formula	space group	case	functional	remark	result	measured
Mn2FeGe3	Cmmm	-	DFT (PBEsol)	-	net spin moment 0.85 Bohr magnetons per atom	-
NiCo5Ge3	P63/mcm	at 6 GPa	LDA (VWN)	-	computed energy gap 0.00 eV	-
thortveitite-type scandium pyrogermanate	-	6 GPa	BEEF-vdW	-	strong-absorption onset (α = 10 μm⁻¹) 4.914 eV; reflectance R at λ = 589 nm 11.14 %; optical constant n at 589 nm 2.002; extinction coefficient at 589 nm 0.000; optical constant n at 193 nm 2.312; extinction coefficient at 193 nm 1.036	Sc2Ge2O7 (C2/m) at ambient pressure: refractive index 1.847
CsMg4SbAs2	P4/mmm	-	DFT-LDA	-	lowest optical-branch frequency at the BZ center (negative for an imaginary mode) 44.40 cm^-1	-
MnCo3Al2Ga2	P4/mmm	P4/mmm chemical order, 17% hetero-pairs	MACE-MPA-0 (machine-learned potential)	-	atomic volume 12.3 Å^3/atom	-
PtCo3	Imm2	-	DFT-LDA	without LO-TO splitting	maximum zone-center phonon frequency (no LO-TO splitting) 308 cm^-1	-
Ba2PBr	R-3m	-	DFT-LDA	-	average electron effective mass 0.48 m₀	-
Ga4NAs2P	R3m	-	AM05	doubtful: it includes the strain energy of another functional's geometry	enthalpy of formation -0.21 eV atom⁻¹	-